{"compound": "ruthenium trioxide", "space_group": "P6322", "method": "DFT (PBEsol)", "mean density of states in a window of roughly ±0.2 eV centred on EF [states/eV per atom]": 0.399}
{"compound": "In4AlPAs4", "space_group": "I-4m2", "method": "DFT (PBEsol)", "elastic modulus C33 [GPa]": 85.83, "elastic modulus C44 [GPa]": 39.10, "Poisson's ratio (Voigt–Reuss–Hill average)": 0.289, "empirically estimated Vickers hardness [GPa]": 4.505, "longitudinal wave velocity of the polycrystalline aggregate [km s⁻¹]": 4.429, "S-wave velocity of the polycrystalline material [km s⁻¹]": 2.412}
{"compound": "Ta3W2Mo3", "space_group": "R-3m", "system": "Sc substituting for Ta, 1 in 12", "method": "DFT (PBEsol)", "mean density of states in a window of roughly ±0.4 eV centred on EF [states/eV per atom]": 0.626}
{"compound": "scandium hafnium telluride ScHfTe4", "space_group": "P2/m", "system": "free-standing 2D crystal, 1 monolayer", "method": "r2SCAN meta-GGA", "mean density of states in a window of roughly ±0.2 eV centred on EF [states/eV per atom]": 0.310}
{"compound": "bismuth lanthanum aluminum oxide Bi2LaAlO6", "space_group": "R3", "method": "DD-RSH-CAM", "calculated bandgap [eV]": 4.6}
{"compound": "KTlO2", "space_group": "R-3m", "system": "(11-20) surface, 8.6 Å film", "method": "HSE06 hybrid DFT", "CBM depth below vacuum [eV]": 2.8}
{"compound": "PdNi7Ge2Si6", "space_group": "Pm", "method": "r²SCAN+rVV10", "mean density of states in a window of roughly ±0.4 eV centred on EF [states/eV per atom]": 0.281}
{"compound": "SrPd3P", "space_group": "C2/m", "system": "neutral Pd-on-Sr antisite, 30-atom cell", "method": "DFT (PBEsol)", "mean density of states in a window of roughly ±0.4 eV centred on EF [states/eV per atom]": 0.493}
{"compound": "rock-salt tin(II) telluride", "system": "I_{Te} defect, 1 of 16 replaced", "method": "r2SCAN meta-GGA", "lattice parameter a [Å]": 6.395, "average distance from the impurity site to the 6 nearest atoms [Å]": 3.323, "volumetric strain based on volume per atom [%]": 1.173}
{"compound": "BaSr2TeS2", "space_group": "Cc", "method": "r2SCAN meta-GGA", "mh* (harmonic average over directions) [m_0]": 0.557, "G_VRH [GPa]": 25.60, "isotropic Young's modulus in the Voigt–Reuss–Hill (VRH) scheme [GPa]": 63.68, "alloy formation enthalpy from the C2/c parent compounds BaSr2S3 and BaSr2Te3 [meV per atom]": 48.48, "Poisson's ratio (Voigt–Reuss–Hill average)": 0.244, "longitudinal wave velocity of the polycrystalline aggregate [km s⁻¹]": 4.222}
{"compound": "lanthanum cobalt nitride LaCoN3", "space_group": "C2/m", "system": "V_{Co}[0] defect, supercell size: 30 atoms", "method": "r2SCAN meta-GGA", "average outward relaxation of the first-neighbor shell around the defect [Å]": 0.078, "largest host-atom relaxation distance [Å]": 0.633}
{"compound": "BaPt2As2", "space_group": "I4/mmm", "system": "neutral As-on-Pt antisite (4-fold site), 30-atom cell, from the pure elements", "method": "r2SCAN meta-GGA", "formation energy [eV]": 0.6}
{"compound": "Zr-Cr-Ti-Mn compound Zr2CrTi2Mn", "space_group": "Cmcm", "method": "DFT (PBEsol)", "mean atomic volume [Å^3/atom]": 16}
{"compound": "Ca-Mg-La compound CaMgLa2", "space_group": "P4mm", "system": "(110) face, film thickness 10.4 Å", "method": "r2SCAN meta-GGA", "mean density of states in a window of roughly ±0.2 eV centred on EF [states/eV per atom]": 1.193}
{"compound": "Pd2Se3", "system": "neutral Se-on-Pd antisite in a sheet, 20-atom cell", "method": "DFT (PBEsol)", "calculated energy gap between occupied and unoccupied states [eV]": 0.064}
{"compound": "TiNbAl3Pt3", "space_group": "Pmm2", "method": "DFT (PBEsol)", "longitudinal wave velocity of the polycrystalline aggregate [km s⁻¹]": 5.083, "S-wave velocity of the polycrystalline material [km s⁻¹]": 2.708, "θD from the mean sound velocity [K]": 363.0}
{"compound": "titanium tin tantalum sulfide TiSn2TaS8", "space_group": "P2/m", "method": "rev-vdW-DF2", "remark": "doubtful", "mean density of states in a window of roughly ±0.4 eV centred on EF [states/eV per atom]": 0.285}
{"compound": "chalcopyrite silver aluminum telluride", "method": "HSE06 hybrid DFT", "lattice parameter a [Å]": 6.384, "unit cell dimension c [Å]": 12.10, "expt.": "a = 6.309, c = 11.85 Å (chalcopyrite, 298 K)"}
{"compound": "ScFeSi", "space_group": "P4/nmm", "system": "(100) surface, 7.8 Å film", "method": "HSE06 hybrid DFT", "calculated bandgap [eV]": 0.0}
{"compound": "lutetium copper oxide LuCu2O4", "space_group": "I41/a", "method": "MACE-MPA-0 (machine-learned potential)", "ΔHf [eV per atom]": -1.8}
{"compound": "YAuAgGa", "space_group": "Imm2", "method": "SOGGA", "calculated bandgap [eV]": 0.0}
{"compound": "Fe5Ga", "space_group": "C2/m", "method": "HSE06 hybrid DFT", "calculated bandgap [eV]": 0.0}
{"compound": "fergusonite yttrium niobate", "system": "La_{Nb} defect, 1 of 4 replaced", "method": "r2SCAN meta-GGA", "energy of substitution [eV]": 4.0}
{"compound": "ordered Sr2Si0.5Ge0.5O4", "space_group": "F222", "method": "HSE06 hybrid DFT", "mean separation ⟨d⟩ between silicon and its 4 closest neighbors [Å]": 1.649}
{"compound": "hafnium molybdenum antimonide HfMoSb4", "space_group": "Cm", "method": "r²SCAN0", "remark": "doubtful", "calculated maximum bandgap in the neighbourhood of the Fermi energy [eV]": 0.834, "calculated energy gap between occupied and unoccupied states [eV]": 0.834}
{"compound": "Pt3NiAl4", "space_group": "P4/mmm", "method": "r²SCAN+rVV10", "remark": "doubtful: it includes the strain energy of another functional's geometry", "ΔHf [eV per atom]": -0.9}
{"compound": "Zr5C4N", "space_group": "Immm", "system": "N_{C}[0] defect (site 1 of 2), supercell size: 30 atoms, reference: pure elements", "method": "optB86b-vdW", "remark": "doubtful: it includes the strain energy of another functional's geometry", "formation energy [eV]": -2.1}
{"compound": "CoGa4Al", "space_group": "I4/mcm", "system": "neutral Al-on-Ga antisite, 24-atom cell", "method": "HSE06 hybrid DFT", "mean density of states in a window of roughly ±0.4 eV centred on EF [states/eV per atom]": 0.300}
{"compound": "Y-Rh-Pd-In compound YRhPdIn", "space_group": "F-43m", "system": "(110) face, film thickness 9.4 Å", "method": "BLYP", "mean density of states in a window of roughly ±0.2 eV centred on EF [states/eV per atom]": 0.532}
{"compound": "Hf-Cu compound Hf3Cu", "space_group": "P4/mmm", "system": "(110) face, film thickness 6.6 Å", "method": "MS-PBEl", "mean density of states in a window of roughly ±0.2 eV centred on EF [states/eV per atom]": 1.391}
{"compound": "Sr-Pd-Zn compound Sr4PdZn3", "space_group": "Pmm2", "method": "vdW-DF-C09", "mean density of states in a window of roughly ±0.4 eV centred on EF [states/eV per atom]": 0.653}
{"compound": "Ba-Au-Ga compound BaAu2Ga2", "space_group": "I4/mmm", "system": "Pd_{Au} defect, 1 of 10 replaced", "method": "PET-OMAD-S (machine-learned potential)", "energy of substitution [eV]": -0.1}